r2SCAN+rVV10 gives orthorhombic stannous selenide in Fmm2, No. 42 a mean Bader basin volume (Sn) of 25.9 Å³ and a mean Bader basin volume (Se) of 31.6 Å³.
r2SCAN+rVV10 gives tetragonal LiFrAt2 in P4/nmm, No. 129 a mean Bader basin volume (Fr) of 46.9 Å³, a mean Bader basin volume (Li) of 4.3 Å³ and a mean Bader basin volume (At) of 62.3 Å³.
DFT (r2SCAN) predicts that orthorhombic ZnY2S in Cmcm, No. 63 has a mean Bader basin volume (Y) of 17.0 Å³, a mean Bader basin volume (Zn) of 27.6 Å³ and a mean Bader basin volume (S) of 27.8 Å³.
DFT (r2SCAN) predicts that monoclinic Ga2Sr4Si5 in P2/m, No. 10 has a mean Bader basin volume (Sr) of 19.9 Å³, a mean Bader basin volume (Ga) of 24.9 Å³ and a mean Bader basin volume (Si) of 29.0 Å³.
DFT (r2SCAN) gives tetragonal CdDy2Ge2 in P4/mbm, No. 127 a mean Bader basin volume (Dy) of 17.9 Å³, a mean Bader basin volume (Cd) of 25.1 Å³ and a mean Bader basin volume (Ge) of 24.8 Å³.
DFT (r2SCAN) predicts that orthorhombic In4Ag2EuNa in Amm2, No. 38 has a mean Bader basin volume (Na) of 10.0 Å³, a mean Bader basin volume (Eu) of 21.8 Å³, a mean Bader basin volume (Ag) of 25.1 Å³ and a mean Bader basin volume (In) of 28.2 Å³.
r2SCAN+rVV10 predicts that monoclinic Pa2NaK3Te6 in C2/m, No. 12 has a mean Bader basin volume (K) of 22.5 Å³, a mean Bader basin volume (Na) of 10.4 Å³, a mean Bader basin volume (Pa) of 23.6 Å³ and a mean Bader basin volume (Te) of 52.0 Å³.
r2SCAN+U predicts that Cs2SrPu2O7 in Aem2 has a mean Bader basin volume (Cs) of 33.8 Å³, a mean Bader basin volume (Sr) of 17.0 Å³, a mean Bader basin volume (Pu) of 14.8 Å³ and a mean Bader basin volume (O) of 15.1 Å³.
DFT (r2SCAN) gives triclinic GaPt2Ni4 in P1, No. 1 a mean Bader basin volume (Ni) of 10.8 Å³, a mean Bader basin volume (Pt) of 16.7 Å³ and a mean Bader basin volume (Ga) of 10.7 Å³.
DFT (r2SCAN) gives monoclinic Fe5Mn in Cm, No. 8 a mean Bader basin volume (Mn) of 12.2 Å³ and a mean Bader basin volume (Fe) of 12.7 Å³.
DFT (r2SCAN) gives Y6C3S2 in C2/m a mean Bader basin volume (Y) of 17.0 Å³, a mean Bader basin volume (C) of 21.9 Å³ and a mean Bader basin volume (S) of 28.2 Å³.
r2SCAN+rVV10 predicts that trigonal CaRe3(OH)3S4·3H2O in P-3, No. 147 has a mean Bader basin volume (Ca) of 12.2 Å³, a mean Bader basin volume (Re) of 12.8 Å³, a mean Bader basin volume (O) of 17.0 Å³, a mean Bader basin volume (H) of 2.0 Å³ and a mean Bader basin volume (S) of 26.0 Å³.
DFT (r2SCAN) gives rhombohedral Nb3Ti3Sb2 in R32, No. 155 a mean Bader basin volume (Ti) of 11.9 Å³, a mean Bader basin volume (Nb) of 19.0 Å³ and a mean Bader basin volume (Sb) of 25.7 Å³.
DFT (r2SCAN) predicts that Mg8Rh2In in C2/m has a mean Bader basin volume (Mg) of 8.7 Å³, a mean Bader basin volume (Rh) of 52.2 Å³ and a mean Bader basin volume (In) of 53.4 Å³.
r2SCAN+rVV10 predicts that rhombohedral Ac3CeCs3Te8 in R-3m, No. 166 has a mean Bader basin volume (Cs) of 41.3 Å³, a mean Bader basin volume (Ce) of 21.8 Å³, a mean Bader basin volume (Ac) of 27.9 Å³ and a mean Bader basin volume (Te) of 54.4 Å³.
DFT (r2SCAN) gives cubic Mg4P6N12Se in I-43m, No. 217 a mean Bader basin volume (Mg) of 5.6 Å³, a mean Bader basin volume (P) of 3.4 Å³, a mean Bader basin volume (N) of 16.8 Å³ and a mean Bader basin volume (Se) of 45.1 Å³.